When AlB3N2As2 (space group Pmm2) is calculated with EV93 (remark: doubtful), the mean clamped-ion dielectric constant is 14.21 and the directionally averaged long-wavelength refractive index is 3.770.
We ran PBEsol on Al6N5Sb (space group R3) (remark: doubtful) and found that its mean clamped-ion dielectric constant is 7.107 and its directionally averaged long-wavelength refractive index is 2.666.
We ran PBEsol on 2H-strontium nickelate (remark: doubtful) and found that its mean clamped-ion dielectric constant is 6.636 and its directionally averaged long-wavelength refractive index is 2.576.
We ran PBEsol on Ti2PtNiGe2 (space group R3m) (remark: doubtful) and found that its mean clamped-ion dielectric constant is 20.98 and its directionally averaged long-wavelength refractive index is 4.580.
We ran PBEsol on α-trilithium nitride (+2.4% biaxial strain in (0001), no Poisson relaxation) (remark: doubtful) and found that its mean clamped-ion dielectric constant is 5.994 and its directionally averaged long-wavelength refractive index is 2.448. Experimentally, unstrained Li3N (P6/mmm) has a refractive index of 2.12 (at 589 nm).
When Ag2BiSbO4 (space group C2) is calculated with r2SCAN+D3(BJ), the mean clamped-ion dielectric constant is 5.598 and the directionally averaged long-wavelength refractive index is 2.366.
We ran PBEsol on Cs2SrCdSb2 (space group P-4m2) (remark: doubtful) and found that its mean clamped-ion dielectric constant is 8.631 and its directionally averaged long-wavelength refractive index is 2.938.
When Cs2TeCl2Br4 (space group I4/mmm) is calculated with HLE16, the mean clamped-ion dielectric constant is 2.833, the directionally averaged long-wavelength refractive index is 1.683 and the birefringence (ne − no) is -0.091.
We ran PBEsol on Ba10N4SeS3 (space group P1) (remark: doubtful) and found that its mean clamped-ion dielectric constant is 6.660 and its directionally averaged long-wavelength refractive index is 2.581.
We ran PBEsol on InGaCdO4 (space group R3m) (remark: doubtful) and found that its mean clamped-ion dielectric constant is 5.368 and its directionally averaged long-wavelength refractive index is 2.317.
We ran PBEsol on lithium bismuthate (LiBiO3) (space group R3c) (at the lattice parameters of LiNbO3) (remark: doubtful) and found that its mean clamped-ion dielectric constant is 6.346 and its directionally averaged long-wavelength refractive index is 2.519.
We ran PBEsol on MgIn2Se2Te2 (space group C2) (remark: doubtful) and found that its mean clamped-ion dielectric constant is 8.300 and its directionally averaged long-wavelength refractive index is 2.881.
We ran SG4 on RbUO3Cl (space group P2_1/m) (under uniaxial strain of +3% in the [100] direction) and found that its mean clamped-ion dielectric constant is 3.494 and its directionally averaged long-wavelength refractive index is 1.869.
We ran N12 on C2H4N2NiSe4 (space group P2_1/c) (remark: doubtful) and found that its mean clamped-ion dielectric constant is 5.024 and its directionally averaged long-wavelength refractive index is 2.241.
When K2PbBr6 (space group I4/m) is calculated with PBEsol (remark: doubtful), the mean clamped-ion dielectric constant is 5.551 and the directionally averaged long-wavelength refractive index is 2.356.
We ran PBEsol on Ca2CdTe3 (space group Immm) (remark: doubtful) and found that its mean clamped-ion dielectric constant is 9.282 and its directionally averaged long-wavelength refractive index is 3.047.
When Tl2GeClBr3 (space group Immm) is calculated with GAM (remark: doubtful), the mean clamped-ion dielectric constant is 5.494, the k at 589 nm is 0.409, the 193 nm refractive index is 0.997 and the directionally averaged long-wavelength refractive index is 2.344.
We ran PBEsol on Ca4PbBi2O2 (space group Pmm2) (remark: doubtful) and found that its mean clamped-ion dielectric constant is 15.52 and its directionally averaged long-wavelength refractive index is 3.940.
We ran r2SCAN+D3(BJ)-ATM on sellaite (magnesium difluoride) (biaxially strained by +3% in the (110) plane) and found that its mean clamped-ion dielectric constant is 1.944 and its directionally averaged long-wavelength refractive index is 1.394. Experiment gives unstrained MgF2 (P42/mnm) a refractive index of 1.38 (approximate). Experiment gives unstrained MgF2 (rutile, P42/mnm) an electronic permittivity of 1.9.
We ran PBEsol on CsTlIn2ICl3 (space group Cm) and found that its mean clamped-ion dielectric constant is 5.125 and its directionally averaged long-wavelength refractive index is 2.264.
We ran PBEsol on KMg4PAs2 (space group P4/mmm) (remark: doubtful) and found that its mean clamped-ion dielectric constant is 7.763 and its directionally averaged long-wavelength refractive index is 2.786.
We ran r2SCAN on Ga2PAs (space group Cm) (+3% biaxial strain in the (010) plane, other dimensions held) (remark: doubtful) and found that its mean clamped-ion dielectric constant is 11.10 and its directionally averaged long-wavelength refractive index is 3.331.
When Cu5PO4Te (space group P4/nmm) is calculated with PBEsol (remark: doubtful), the mean clamped-ion dielectric constant is 10.27 and the directionally averaged long-wavelength refractive index is 3.204.
We ran PBEsol on ordered In0.25Al0.75P (space group Amm2) (biaxially strained by +2% in the (100) plane) (remark: doubtful) and found that its mean clamped-ion dielectric constant is 9.026 and its directionally averaged long-wavelength refractive index is 3.004.